Computed values

dissociation of H from adsorbed SiHOC(CH₃)(CHC(CH₃)(O)), leaving SiOC(CH₃)(CHC(CH₃)(O))* with H* also adsorbed, on the Ni/Si-terminated (111) facet of NiSi by harmonic transition-state theory on optB88-vdW//rev-vdW-DF2 (remark: the same calculation in rev-vdW-DF2 missed its lab check on barriers; the surface itself rearranges; the saddle has no imaginary mode on a rigid slab; the saddle is mainly another motion than the bond's breaking) → log10 of the site-normalized backward rate constant in s⁻¹ at unit coverages, 300 °C 3.0
SiH_ads → H_ads + Si_ads on the (10-15) surface of ruthenium by harmonic transition-state theory on rev-vdW-DF2 (remark: this method missed its lab check on barriers) → log10 of the site-normalized backward rate constant in s⁻¹ at unit coverages, 300 °C 9.4
reaction Al(CH3)2* + CuCl* → Al(CH3)2Cl* + Cu* on Cu(111) by harmonic transition-state theory on RPBE//rev-vdW-DF2 (remark: the path may rise further; only an estimate, as no saddle converged) → log10 of the site-normalized backward rate constant in s⁻¹ at unit coverages, 300 °C 12.5
TaCl₅* + AlH₂* → TaCl₄* + AlH₂Cl* step on the (110) surface of Al₃Ta with Al termination by harmonic transition-state theory on optB88-vdW//rev-vdW-DF2 (remark: the same calculation in rev-vdW-DF2 missed its lab check on barriers; the program warned about an electronic state) → log10 of the site-normalized backward rate constant in s⁻¹ at unit coverages, 300 °C -0.9
SiHI₃(ads) → SiHI₂(ads) + I(ads) on CoSi(100) with mixed Co/Si termination by harmonic transition-state theory on RPBE//rev-vdW-DF2 (remark: the barrier may be too low, as DFT didn't follow the whole path; it probably has a faster way to split) → log10 of the site-normalized backward rate constant in s⁻¹ at unit coverages, 300 °C 4.9, log10 of the reactive sticking probability at 300 °C 0.0
SiClF_ads → SiCl_ads + F_ads on silicon-terminated tetragonal MoSi₂(112) by harmonic transition-state theory on optB88-vdW//rev-vdW-DF2 (remark: the same calculation in rev-vdW-DF2 missed its lab check on barriers; the surface itself rearranges; the saddle has no imaginary mode on a rigid slab) → log10 of the site-normalized backward rate constant in s⁻¹ at unit coverages, 300 °C 4.4
decomposition of surface-bound RhF₆ to surface-bound RhF₅ and fluorine adatom on Rh(111) by harmonic transition-state theory on r2SCAN+rVV10//rev-vdW-DF2 (remark: the same calculation in rev-vdW-DF2 missed its lab check on barriers; the slab's lower magnetic state isn't used) → log10 of the site-normalized backward rate constant in s⁻¹ at unit coverages, 300 °C -2.0, log10 of the reactive sticking probability at 300 °C 0.0
reaction of adsorbed PtF₂ with adsorbed H to give adsorbed PtF and HF on silicon-terminated PtSi(011) (lattice constants b < a < c) by harmonic transition-state theory on rev-vdW-DF2 (remark: this method missed its lab check on barriers; only an estimate, as no saddle converged; further bonds break past the saddle) → log10 of the site-normalized backward rate constant in s⁻¹ at unit coverages, 300 °C 0.8
elementary step Ir(C₂H₅)Cl₂* + H* → IrCl₂* + C₂H₆* on Ir(111) by harmonic transition-state theory on RPBE//rev-vdW-DF2 (remark: a bond is so stretched that an adsorbate may be little more than its pieces) → log10 of the site-normalized backward rate constant in s⁻¹ at unit coverages, 300 °C 2.9
reaction MoO2(CH3C(O)CC(CH3)O)(acac)* → MoO2(acac)* + CH3C(O)CC(CH3)O* on Mo(110), acac: acetylacetonate by harmonic transition-state theory on rev-vdW-DF2 (remark: this method missed its lab check on barriers; the barrier may be too low, as DFT didn't follow the whole path; the barrier may be far too high, as the path may not begin at the reactant's lowest pose) → log10 of the site-normalized backward rate constant in s⁻¹ at unit coverages, 300 °C -0.9
the reaction Co(CO)2(NO)* → Co(CO)2* + NO* on Si-terminated CoSi2(111) by harmonic transition-state theory on optB88-vdW//rev-vdW-DF2 (remark: the same calculation in rev-vdW-DF2 missed its lab check on barriers; only an estimate, as no saddle converged; a reactant or product has no intact minimum) → log10 of the site-normalized backward rate constant in s⁻¹ at unit coverages, 300 °C 4.6
reaction Co(CH3CH(CH2)CH3)(tmeda)Cl* + H* → Co(tmeda)Cl* + CH3CH(CH3)CH3* on Al/Co-terminated CoAl(110), tmeda: tetramethylethylenediamine by harmonic transition-state theory on RPBE//rev-vdW-DF2 (remark: may include the slab's own magnetism; the barrier may be far too high, as the path may not begin at the reactant's lowest pose; the path may not begin at the reactant's pose; further bonds break past the saddle) → log10 of the site-normalized backward rate constant in s⁻¹ at unit coverages, 300 °C 0.0
the reaction TiF4* + AlCl2* → AlCl2F* + TiF3* on Al-terminated γ-TiAl(110) by harmonic transition-state theory on r2SCAN+rVV10//rev-vdW-DF2 (remark: the same calculation in rev-vdW-DF2 missed its lab check on barriers; the energy of spin polarization is rev-vdW-DF2's; the slab's lower magnetic state isn't used) → log10 of the site-normalized backward rate constant in s⁻¹ at unit coverages, 300 °C 12.3
NbCl₂(a) → NbCl(a) + Cl(a) on the Si-terminated (10-12) face of NbSi₂ by harmonic transition-state theory on r2SCAN+rVV10//rev-vdW-DF2 (remark: the same calculation in rev-vdW-DF2 missed its lab check on barriers; the saddle has no imaginary mode on a rigid slab) → log10 of the site-normalized backward rate constant in s⁻¹ at unit coverages, 300 °C 8.1
the reaction SiH2Cl2* → SiHCl2* + H* on Ni(111) by harmonic transition-state theory on RPBE//rev-vdW-DF2 (remark: it probably has a faster way to split; no saddle, as the path falls straight to the products; a reactant or product has no intact minimum) → log10 of the site-normalized backward rate constant in s⁻¹ at unit coverages, 300 °C 8.4
bond scission in SiI₃CH₃* yielding SiI₂CH₃* + I* on Si-terminated TiSi(210) (axes chosen so that b < c < a) by harmonic transition-state theory on optB88-vdW//rev-vdW-DF2 (remark: the same calculation in rev-vdW-DF2 missed its lab check on barriers; the saddle is mainly another motion than the bond's breaking) → log10 of the site-normalized backward rate constant in s⁻¹ at unit coverages, 300 °C 4.6, log10 of the reactive sticking probability at 300 °C 0.0
surface reaction SiO(ads) → O(ads) + Si(ads) on Si-terminated t-WSi₂(112), t = tetragonal by harmonic transition-state theory on optB88-vdW//rev-vdW-DF2 (remark: the same calculation in rev-vdW-DF2 missed its lab check on barriers; the surface itself rearranges) → log10 of the site-normalized backward rate constant in s⁻¹ at unit coverages, 300 °C 9.5
the reaction SiF2N(CH3)2* → N(CH3)2* + SiF2* on Ni-terminated δ-Ni2Si(100) (axes b < a < c) by harmonic transition-state theory on r2SCAN+rVV10//rev-vdW-DF2 (remark: the same calculation in rev-vdW-DF2 missed its lab check on barriers; a lower minimum than the products' lies just after the saddle) → log10 of the site-normalized backward rate constant in s⁻¹ at unit coverages, 300 °C 7.2
the reaction SiClI2* → SiI2* + Cl* on Si-terminated C49-TiSi2(021) (axes a < c < b) by harmonic transition-state theory on r2SCAN+rVV10//rev-vdW-DF2 (remark: the same calculation in rev-vdW-DF2 missed its lab check on barriers; an adsorbate has partly split; the barrier may be far too high, as the path may not begin at the reactant's lowest pose) → log10 of the site-normalized backward rate constant in s⁻¹ at unit coverages, 300 °C 1.9
the reaction Al(CH3)3Br* → Al(CH3)3* + Br* on Al/Sc-terminated Al3Sc(111) by harmonic transition-state theory on rev-vdW-DF2 (remark: this method missed its lab check on barriers) → log10 of the site-normalized backward rate constant in s⁻¹ at unit coverages, 300 °C 9.0
*SiH₃SiH₂SiH₂ → *SiH₃SiH₂ + *SiH₂ on the Si-terminated (110) facet of Mo₅Si₃ by harmonic transition-state theory on optB88-vdW//rev-vdW-DF2 (remark: the same calculation in rev-vdW-DF2 missed its lab check on barriers) → log10 of the site-normalized backward rate constant in s⁻¹ at unit coverages, 300 °C 1.3
the reaction Ti(HI)NI2* → TiNI2* + HI* on N/Ti-terminated TiN(100) by harmonic transition-state theory on RPBE//rev-vdW-DF2 → log10 of the site-normalized backward rate constant in s⁻¹ at unit coverages, 300 °C 9.6
chlorine transfer from SiH₂Cl₂* to the Sc/Si-terminated ScSi(010) surface (c < a < b axis convention) to give SiH₂Cl* and Cl* by harmonic transition-state theory on optB88-vdW//rev-vdW-DF2 (remark: the same calculation in rev-vdW-DF2 missed its lab check on barriers; the program warned about an electronic state; it probably has a faster way to split; no saddle was found on the path) → log10 of the site-normalized backward rate constant in s⁻¹ at unit coverages, 300 °C 5.6
reaction Cu(CH3)* + H* → Cu* + CH4* on Al-terminated θ-CuAl2(001) by harmonic transition-state theory on RPBE//rev-vdW-DF2 (remark: the surface itself rearranges; the saddle is only one stage's, and another may be higher; DFT didn't follow the whole path) → log10 of the site-normalized backward rate constant in s⁻¹ at unit coverages, 300 °C 2.0
the reaction Al(CH3CH(CH2)CH3)2* + RhCl(PF3)2* → Al(CH3CH(CH2)CH3)2Cl* + Rh(PF3)2* on Al/Rh-terminated RhAl(110) by harmonic transition-state theory on r2SCAN+rVV10//rev-vdW-DF2 (remark: the same calculation in rev-vdW-DF2 missed its lab check on barriers; an adsorbate has partly split; no saddle, as the path falls straight to the products) → log10 of the site-normalized backward rate constant in s⁻¹ at unit coverages, 300 °C 3.9
elementary step Mo(NH₃)Cl₂* → MoCl₂* + NH₃* on the Mo/N termination of β-Mo₂N(001) by harmonic transition-state theory on r2SCAN+rVV10//rev-vdW-DF2 (remark: the same calculation in rev-vdW-DF2 missed its lab check on barriers; the program warned about an electronic state) → log10 of the site-normalized backward rate constant in s⁻¹ at unit coverages, 300 °C 6.0